First-principles data

Within scalar-relativistic r²SCAN, a single gas-phase pair of neutral Te and Xe atoms (screened-to-unscreened ratio of the internuclear potential, for the lowest state found) (remark: not checked against measurements) is found to have a screening function φ(0.8 Å) of 0.0159, a screening function φ(0.9 Å) of 0.0115, a screening function φ(1 Å) of 0.00830, a screening function φ(1.1 Å) of 0.00609, a screening function φ(1.2 Å) of 0.00455 and a screening function φ(1.3 Å) of 0.00345. Within scalar-relativistic r²SCAN, an isolated pair of neutral Sc and Ag atoms (lowest electronic state found, the interaction energy over the bare nuclei's repulsion) (remark: not checked against measurements) is found to have a screening function φ(0.25 Å) of 0.179, a screening function φ(0.3 Å) of 0.142, a screening function φ(0.35 Å) of 0.111, a screening function φ(0.4 Å) of 0.0890, a screening function φ(0.45 Å) of 0.0724 and a screening function φ(0.5 Å) of 0.0596. a single gas-phase pair of neutral Ni and Pd atoms (screened-to-unscreened ratio of the internuclear potential, for the lowest state found) was studied in scalar-relativistic r²SCAN (remark: not checked against measurements), where its screening function φ(0.7 Å) equals 0.0216, its screening function φ(0.8 Å) equals 0.0143, its screening function φ(0.9 Å) equals 0.00978, its screening function φ(1 Å) equals 0.00672, its screening function φ(1.1 Å) equals 0.00458 and its screening function φ(1.2 Å) equals 0.00307. Within scalar-relativistic r²SCAN, an isolated pair of neutral B and Ca atoms (lowest electronic state found, the interaction energy over the bare nuclei's repulsion) (remark: not checked against measurements) is found to have a screening function φ(1.4 Å) of 0.00485, a screening function φ(1.5 Å) of 0.00348, a screening function φ(1.6 Å) of 0.00237, a screening function φ(1.8 Å) of 8.33e-05, a screening function φ(2 Å) of -0.00152 and a screening function φ(2.2 Å) of -0.00234.